Q: What does HISS give for the (110) surface of TiNb2Mo (Fm-3m) (6.8 Å film)?
A: The calculated energy band gap is 0.00 eV.

Q: What does HISS give for AlSiO3(10-10) surface (P-31m) (4.1-Å-thick slab)?
A: The VBM depth below vacuum is 6.94 eV.

Task: estimate the r2SCAN+SOC result for W_Ti (8-fold site) in Ti5Ge3 (P6_3/mcm) (site fraction 1/20).
Answer: density of electronic states g(E) within roughly 0.4 eV on either side of the Fermi level 0.679 states/eV per atom

Task: estimate the HSE result for CuCaBaO3(100) surface (C2/m) (18.6-Å-thick slab).
Answer: calculated energy band gap 0.00 eV

Q: What does HSE give for Au2BaGeTe4(010) surface (I222) (15.9-Å-thick slab)?
A: The EA is 4.55 eV.

Task: estimate the PET-OMat-S (machine-learned potential) result for Co6Nb6Ta (R-3m).
Answer: formation energy from the elements -0.19 eV/atom

Task: estimate the HSE result for V_F^{×} in Na3PoF (Pm-3m) (40-atom supercell) (remark: doubtful: the moment doesn't fit the electron count, so bands are partly filled on this k-mesh).
Answer: calculated largest eigenvalue gap in the neighborhood of the Fermi level 0.940 eV, calculated E_LUMO − E_HOMO 0.000 eV, total magnetization of the cell 0.750 Bohr magnetons and largest local magnetic moment (spin contribution) 0.012 Bohr magnetons

Q: What does r²SCAN give for a thin film exposing the (11-20) face of Zn4RhIrSi2 (~8 Å thick, outermost Ir replaced by Pt)?
A: The density of electronic states g(E) within roughly 0.2 eV on either side of the Fermi level is 0.193 states/eV per atom.

Task: estimate the HSEsol result for V_Al^{×} (next to 2 Ag, 4 Al and 6 Ti) in Al4AgTi3 (P2/m) (32-atom supercell).
Answer: density of electronic states g(E) within roughly 0.4 eV on either side of the Fermi level 0.545 states/eV per atom

Task: estimate the r2SCAN+D3(BJ) result for InSb2Se3 (P-3m1).
Answer: a-axis lattice constant 4.045 Å and c 23.26 Å

Q: What does r²SCAN give for ordered Sc4SnSe1.5S1.5 (C2/m)?
A: The ρ_calc is 4.672 g/cm3, the mean nearest-neighbor separation is 2.703 Å, the a-axis lattice constant is 10.96 Å, the b-axis length is 11.00 Å, the c is 7.691 Å and the lattice parameter β (conventional cell) is 134.5 deg.

Task: estimate the HSE result for Sb substituting for Se (next to 3 Cd and 1 Zn) in Cd2ZnSeTe2 (P3m1) (1 in 6) (remark: doubtful: a missing or small moment may come from starting with too little spin, or none).
Answer: total magnetization of the cell 0.000 Bohr magnetons and largest local magnetic moment (spin contribution) 0.011 Bohr magnetons